* VTaBaO6 (P3), holes in the valence band: r2SCAN+SOC Seebeck coefficient at 900 K and a carrier concentration of 1e+18 cm⁻³ 838 uV/K, Seebeck coefficient at 900 K and a carrier concentration of 1e+19 cm⁻³ 640 uV/K, Seebeck coefficient at 900 K and a carrier concentration of 1e+20 cm⁻³ 443 uV/K, Seebeck coefficient at 900 K and a carrier concentration of 1e+21 cm⁻³ 251 uV/K
* silicon phosphide (R-3m), holes in the valence band: HSE06+SOC Seebeck coefficient at 900 K and a carrier concentration of 1e+18 cm⁻³ 544 uV/K, Seebeck coefficient at 900 K and a carrier concentration of 1e+19 cm⁻³ 376 uV/K, Seebeck coefficient at 900 K and a carrier concentration of 1e+20 cm⁻³ 186 uV/K
* Ir3ScSi7 (R-3c), holes in the valence band: r2SCAN+SOC (remark: The undoped crystal's own electrons and holes change the coefficient by 10 μV/K or more up to 10²⁰ per cm³ at 300 K, up to 10²⁰ at 600 K and up to 10²⁰ at 900 K, and the second set's often at heavier doping and lower temperature too. Those values, of which some even have their sign reversed, hang on the overlap, and on giving electrons and holes the same relaxation time. HSE06 gives these bands no gap) Seebeck coefficient at 900 K and a carrier concentration of 1e+18 cm⁻³ -18 uV/K, Seebeck coefficient at 900 K and a carrier concentration of 1e+19 cm⁻³ -16 uV/K, Seebeck coefficient at 900 K and a carrier concentration of 1e+20 cm⁻³ 7 uV/K, Seebeck coefficient at 900 K and a carrier concentration of 1e+21 cm⁻³ 57 uV/K
* Ca2Sb (I4/mmm), holes in the valence band: r2SCAN+SOC (remark: The undoped crystal's own electrons and holes change the coefficient by 10 μV/K or more up to 10²⁰ per cm³ at 300 K, up to 10²¹ at 600 K and up to 10²¹ at 900 K, and the second set's often at heavier doping and lower temperature too. Those values, of which some even have their sign reversed, hang on the gap, and on giving electrons and holes the same relaxation time. r2SCAN usually makes a gap too narrow. HSE06 gives these bands a gap of 0.43 eV) Seebeck coefficient at 900 K and a carrier concentration of 1e+18 cm⁻³ -84 uV/K, Seebeck coefficient at 900 K and a carrier concentration of 1e+19 cm⁻³ -82 uV/K, Seebeck coefficient at 900 K and a carrier concentration of 1e+20 cm⁻³ -61 uV/K, Seebeck coefficient at 900 K and a carrier concentration of 1e+21 cm⁻³ 85 uV/K
* InNb3O9 (P21), holes: HSE06+SOC (remark: The holes are so heavy that they may hop rather than move in bands, which the calculation assumes) Seebeck coefficient at 900 K and a carrier concentration of 1e+18 cm⁻³ 868 uV/K, Seebeck coefficient at 900 K and a carrier concentration of 1e+19 cm⁻³ 670 uV/K, Seebeck coefficient at 900 K and a carrier concentration of 1e+20 cm⁻³ 471 uV/K, Seebeck coefficient at 900 K and a carrier concentration of 1e+21 cm⁻³ 274 uV/K
* CsAs4F13 (I-4), electrons: HSE06+SOC Seebeck coefficient at 900 K and a carrier concentration of 1e+18 cm⁻³ -730 uV/K, Seebeck coefficient at 900 K and a carrier concentration of 1e+19 cm⁻³ -532 uV/K, Seebeck coefficient at 900 K and a carrier concentration of 1e+20 cm⁻³ -333 uV/K, Seebeck coefficient at 900 K and a carrier concentration of 1e+21 cm⁻³ -130 uV/K
* ordered ZnGe0.5Si0.5P2 (I-4), electron carriers: r2SCAN+SOC Seebeck coefficient at 900 K and a carrier concentration of 1e+18 cm⁻³ -629 uV/K, Seebeck coefficient at 900 K and a carrier concentration of 1e+19 cm⁻³ -433 uV/K, Seebeck coefficient at 900 K and a carrier concentration of 1e+20 cm⁻³ -250 uV/K, Seebeck coefficient at 900 K and a carrier concentration of 1e+21 cm⁻³ -123 uV/K
* Sr3Al3Ge2SbO14 (P321), electrons: r2SCAN+SOC Seebeck coefficient at 900 K and a carrier concentration of 1e+18 cm⁻³ -533 uV/K, Seebeck coefficient at 900 K and a carrier concentration of 1e+19 cm⁻³ -336 uV/K, Seebeck coefficient at 900 K and a carrier concentration of 1e+20 cm⁻³ -155 uV/K
* In2F3 (C2/m), electrons: r2SCAN+SOC Seebeck coefficient at 900 K and a carrier concentration of 1e+18 cm⁻³ -592 uV/K, Seebeck coefficient at 900 K and a carrier concentration of 1e+19 cm⁻³ -396 uV/K, Seebeck coefficient at 900 K and a carrier concentration of 1e+20 cm⁻³ -209 uV/K, Seebeck coefficient at 900 K and a carrier concentration of 1e+21 cm⁻³ -69 uV/K
* HfZnSr2S5 (Cmc21), holes in the valence band: r2SCAN+SOC Seebeck coefficient at 900 K and a carrier concentration of 1e+18 cm⁻³ 698 uV/K, Seebeck coefficient at 900 K and a carrier concentration of 1e+19 cm⁻³ 505 uV/K, Seebeck coefficient at 900 K and a carrier concentration of 1e+20 cm⁻³ 310 uV/K, Seebeck coefficient at 900 K and a carrier concentration of 1e+21 cm⁻³ 136 uV/K
* ordered Cd0.8Zn0.2Se (R3m), holes in the valence band: r2SCAN+SOC (remark: The undoped crystal's own electrons and holes change the coefficient by 10 μV/K or more up to 10¹⁸ per cm³ at 900 K, and the second set's often at heavier doping and lower temperature too. Those values hang on the gap, and on giving electrons and holes the same relaxation time. r2SCAN usually makes a gap too narrow. HSE06 gives these bands a gap of 1.45 eV) Seebeck coefficient at 900 K and a carrier concentration of 1e+18 cm⁻³ 635 uV/K, Seebeck coefficient at 900 K and a carrier concentration of 1e+19 cm⁻³ 466 uV/K, Seebeck coefficient at 900 K and a carrier concentration of 1e+20 cm⁻³ 278 uV/K, Seebeck coefficient at 900 K and a carrier concentration of 1e+21 cm⁻³ 130 uV/K
* SnTi3O8 (P2), holes in the valence band: r2SCAN+SOC Seebeck coefficient at 900 K and a carrier concentration of 1e+18 cm⁻³ 875 uV/K, Seebeck coefficient at 900 K and a carrier concentration of 1e+19 cm⁻³ 677 uV/K, Seebeck coefficient at 900 K and a carrier concentration of 1e+20 cm⁻³ 479 uV/K, Seebeck coefficient at 900 K and a carrier concentration of 1e+21 cm⁻³ 284 uV/K
* ordered Mg2.5Zn0.5N2 (Pmmn), holes in the valence band: HSE06+SOC Seebeck coefficient at 900 K and a carrier concentration of 1e+18 cm⁻³ 772 uV/K, Seebeck coefficient at 900 K and a carrier concentration of 1e+19 cm⁻³ 573 uV/K, Seebeck coefficient at 900 K and a carrier concentration of 1e+20 cm⁻³ 375 uV/K, Seebeck coefficient at 900 K and a carrier concentration of 1e+21 cm⁻³ 178 uV/K
* cesium tetrachloroaluminate (Pnma), holes in the valence band: r2SCAN+SOC (remark: The holes are so heavy that they may hop rather than move in bands, which the calculation assumes) Seebeck coefficient at 900 K and a carrier concentration of 1e+18 cm⁻³ 819 uV/K, Seebeck coefficient at 900 K and a carrier concentration of 1e+19 cm⁻³ 620 uV/K, Seebeck coefficient at 900 K and a carrier concentration of 1e+20 cm⁻³ 422 uV/K, Seebeck coefficient at 900 K and a carrier concentration of 1e+21 cm⁻³ 226 uV/K
* V2ZrCaO8 (I-4m2), holes in the valence band: HSE06+SOC Seebeck coefficient at 900 K and a carrier concentration of 1e+18 cm⁻³ 853 uV/K, Seebeck coefficient at 900 K and a carrier concentration of 1e+19 cm⁻³ 655 uV/K, Seebeck coefficient at 900 K and a carrier concentration of 1e+20 cm⁻³ 457 uV/K, Seebeck coefficient at 900 K and a carrier concentration of 1e+21 cm⁻³ 263 uV/K
* BTe (R-3m), electrons: HSE06+SOC Seebeck coefficient at 900 K and a carrier concentration of 1e+18 cm⁻³ -743 uV/K, Seebeck coefficient at 900 K and a carrier concentration of 1e+19 cm⁻³ -545 uV/K, Seebeck coefficient at 900 K and a carrier concentration of 1e+20 cm⁻³ -349 uV/K, Seebeck coefficient at 900 K and a carrier concentration of 1e+21 cm⁻³ -164 uV/K
* Sn4SrTe5 (Immm), holes in the valence band: HSE06+SOC Seebeck coefficient at 900 K and a carrier concentration of 1e+18 cm⁻³ 161 uV/K, Seebeck coefficient at 900 K and a carrier concentration of 1e+19 cm⁻³ 346 uV/K, Seebeck coefficient at 900 K and a carrier concentration of 1e+20 cm⁻³ 213 uV/K, Seebeck coefficient at 900 K and a carrier concentration of 1e+21 cm⁻³ 86 uV/K
* rubidium guanidinate (Pnma), holes in the valence band: HSE06+SOC Seebeck coefficient at 900 K and a carrier concentration of 1e+18 cm⁻³ 750 uV/K, Seebeck coefficient at 900 K and a carrier concentration of 1e+19 cm⁻³ 552 uV/K, Seebeck coefficient at 900 K and a carrier concentration of 1e+20 cm⁻³ 354 uV/K, Seebeck coefficient at 900 K and a carrier concentration of 1e+21 cm⁻³ 162 uV/K
* Al2Ca3Si2 (Immm), holes in the valence band: r2SCAN+SOC (remark: The undoped crystal's own electrons and holes change the coefficient by 10 μV/K or more up to 10²¹ per cm³ at 300 K, up to 10²¹ at 600 K and up to 10²¹ at 900 K, and the second set's often at heavier doping and lower temperature too. Those values, of which some even have their sign reversed, hang on the overlap, and on giving electrons and holes the same relaxation time. r2SCAN can close a real gap. HSE06 gives these bands no gap) Seebeck coefficient at 900 K and a carrier concentration of 1e+18 cm⁻³ -4 uV/K, Seebeck coefficient at 900 K and a carrier concentration of 1e+19 cm⁻³ -4 uV/K, Seebeck coefficient at 900 K and a carrier concentration of 1e+20 cm⁻³ -5 uV/K, Seebeck coefficient at 900 K and a carrier concentration of 1e+21 cm⁻³ -8 uV/K
* CuSmBaS3 (Cmcm), holes in the valence band: r2SCAN+SOC Seebeck coefficient at 900 K and a carrier concentration of 1e+18 cm⁻³ 734 uV/K, Seebeck coefficient at 900 K and a carrier concentration of 1e+19 cm⁻³ 540 uV/K, Seebeck coefficient at 900 K and a carrier concentration of 1e+20 cm⁻³ 345 uV/K, Seebeck coefficient at 900 K and a carrier concentration of 1e+21 cm⁻³ 166 uV/K
* TaCu2AgSe4 (P-42m), electron carriers: HSE06+SOC Seebeck coefficient at 900 K and a carrier concentration of 1e+18 cm⁻³ -717 uV/K, Seebeck coefficient at 900 K and a carrier concentration of 1e+19 cm⁻³ -519 uV/K, Seebeck coefficient at 900 K and a carrier concentration of 1e+20 cm⁻³ -324 uV/K, Seebeck coefficient at 900 K and a carrier concentration of 1e+21 cm⁻³ -145 uV/K
* ordered Hg0.5Zn0.5Se0.5S0.5 (R3m), electron carriers: HSE06+SOC Seebeck coefficient at 900 K and a carrier concentration of 1e+18 cm⁻³ -360 uV/K, Seebeck coefficient at 900 K and a carrier concentration of 1e+19 cm⁻³ -178 uV/K
* silver copper sulfide (Pnma), holes in the valence band: r2SCAN+SOC (remark: The undoped crystal's own electrons and holes change the coefficient by 10 μV/K or more up to 10¹⁸ per cm³ at 600 K and up to 10¹⁹ at 900 K, and the second set's often at heavier doping and lower temperature too. Those values, of which some even have their sign reversed, hang on the gap, and on giving electrons and holes the same relaxation time. r2SCAN usually makes a gap too narrow. HSE06 gives these bands a gap of 1.23 eV) Seebeck coefficient at 900 K and a carrier concentration of 1e+18 cm⁻³ -11 uV/K, Seebeck coefficient at 900 K and a carrier concentration of 1e+19 cm⁻³ 342 uV/K, Seebeck coefficient at 900 K and a carrier concentration of 1e+20 cm⁻³ 320 uV/K, Seebeck coefficient at 900 K and a carrier concentration of 1e+21 cm⁻³ 155 uV/K
* SnCaBa2S4 (P2/m), holes in the valence band: HSE06+SOC Seebeck coefficient at 900 K and a carrier concentration of 1e+18 cm⁻³ 728 uV/K, Seebeck coefficient at 900 K and a carrier concentration of 1e+19 cm⁻³ 530 uV/K, Seebeck coefficient at 900 K and a carrier concentration of 1e+20 cm⁻³ 335 uV/K, Seebeck coefficient at 900 K and a carrier concentration of 1e+21 cm⁻³ 152 uV/K
* yttrium tantalate (P21/c), holes in the valence band: HSE06+SOC Seebeck coefficient at 900 K and a carrier concentration of 1e+18 cm⁻³ 770 uV/K, Seebeck coefficient at 900 K and a carrier concentration of 1e+19 cm⁻³ 572 uV/K, Seebeck coefficient at 900 K and a carrier concentration of 1e+20 cm⁻³ 374 uV/K, Seebeck coefficient at 900 K and a carrier concentration of 1e+21 cm⁻³ 181 uV/K
* gallium arsenate (C2221), electron carriers: HSE06+SOC Seebeck coefficient at 900 K and a carrier concentration of 1e+18 cm⁻³ -537 uV/K, Seebeck coefficient at 900 K and a carrier concentration of 1e+19 cm⁻³ -340 uV/K, Seebeck coefficient at 900 K and a carrier concentration of 1e+20 cm⁻³ -158 uV/K
* ScKH2As2O8 (C2/c), holes in the valence band: HSE06+SOC (remark: The holes are so heavy that they may hop rather than move in bands, which the calculation assumes) Seebeck coefficient at 900 K and a carrier concentration of 1e+18 cm⁻³ 880 uV/K, Seebeck coefficient at 900 K and a carrier concentration of 1e+19 cm⁻³ 681 uV/K, Seebeck coefficient at 900 K and a carrier concentration of 1e+20 cm⁻³ 483 uV/K, Seebeck coefficient at 900 K and a carrier concentration of 1e+21 cm⁻³ 285 uV/K
* BiAlO3 (R3m), electrons: HSE06+SOC Seebeck coefficient at 900 K and a carrier concentration of 1e+18 cm⁻³ -608 uV/K, Seebeck coefficient at 900 K and a carrier concentration of 1e+19 cm⁻³ -411 uV/K, Seebeck coefficient at 900 K and a carrier concentration of 1e+20 cm⁻³ -219 uV/K, Seebeck coefficient at 900 K and a carrier concentration of 1e+21 cm⁻³ -74 uV/K
* Bi2GeO5 (Cmc21), holes in the valence band: HSE06+SOC Seebeck coefficient at 900 K and a carrier concentration of 1e+18 cm⁻³ 807 uV/K, Seebeck coefficient at 900 K and a carrier concentration of 1e+19 cm⁻³ 609 uV/K, Seebeck coefficient at 900 K and a carrier concentration of 1e+20 cm⁻³ 411 uV/K, Seebeck coefficient at 900 K and a carrier concentration of 1e+21 cm⁻³ 220 uV/K
* ordered In0.5Ga1.5O3 (P-1), holes in the valence band: r2SCAN+SOC (remark: The holes are so heavy that they may hop rather than move in bands, which the calculation assumes) Seebeck coefficient at 900 K and a carrier concentration of 1e+18 cm⁻³ 862 uV/K, Seebeck coefficient at 900 K and a carrier concentration of 1e+19 cm⁻³ 664 uV/K, Seebeck coefficient at 900 K and a carrier concentration of 1e+20 cm⁻³ 465 uV/K, Seebeck coefficient at 900 K and a carrier concentration of 1e+21 cm⁻³ 266 uV/K
* TaS4 (C2/c), holes in the valence band: HSE06+SOC Seebeck coefficient at 900 K and a carrier concentration of 1e+18 cm⁻³ 701 uV/K, Seebeck coefficient at 900 K and a carrier concentration of 1e+19 cm⁻³ 514 uV/K, Seebeck coefficient at 900 K and a carrier concentration of 1e+20 cm⁻³ 316 uV/K, Seebeck coefficient at 900 K and a carrier concentration of 1e+21 cm⁻³ 114 uV/K
* SrHfAs2O8 (C2/m), holes in the valence band: r2SCAN+SOC Seebeck coefficient at 900 K and a carrier concentration of 1e+18 cm⁻³ 826 uV/K, Seebeck coefficient at 900 K and a carrier concentration of 1e+19 cm⁻³ 627 uV/K, Seebeck coefficient at 900 K and a carrier concentration of 1e+20 cm⁻³ 429 uV/K, Seebeck coefficient at 900 K and a carrier concentration of 1e+21 cm⁻³ 229 uV/K